Calculated properties

Q: What does ωB97X-D3(BJ) give for the reactant complex of the gas-phase ligand exchange Sb(N(CH3)2)3 + Al(CH3)3 → Sb(N(CH3)2)2(CH3) + Al(N(CH3)2)(CH3)2 (singlet spin state)?
A: The Sb-N distance (bond that the reaction breaks) is 2.13 Å, the Sb-N Mayer bond order (bond that the reaction breaks) is 0.67, the Al-C distance (bond that the reaction breaks) is 1.99 Å, the Al-C Mayer bond order (bond that the reaction breaks) is 1.02, the Sb-C distance (bond that the reaction forms) is 3.52 Å and the Sb-C Mayer bond order (bond that the reaction forms) is 0.03.